1. Cu in Fm-3m, adsorbed atomic Cl on the (111) surface, unreconstructed, with the B step (close-packed, with a triangular microfacet), on the vicinal (332) surface with terraces 11.7 Å wide, one Cl per 7.6 Å of step: PBEsol (remark: not checked against measurements) step-edge binding energy Eb (most favourable terrace site to most favourable step site, positive for attraction to the step) 0.28 eV, step energy change Δβ per unit length (Cl moved from terrace to step) -37 meV/Å, log10 of the step-to-terrace site occupancy ratio (most stable site of each, dilute Boltzmann estimate at 25 °C) 4.7, log10 of the step-to-terrace site occupancy ratio (most stable site of each, dilute Boltzmann estimate at 200 °C) 3.0, log10 of the step-to-terrace site occupancy ratio (most stable site of each, dilute Boltzmann estimate at 400 °C) 2.1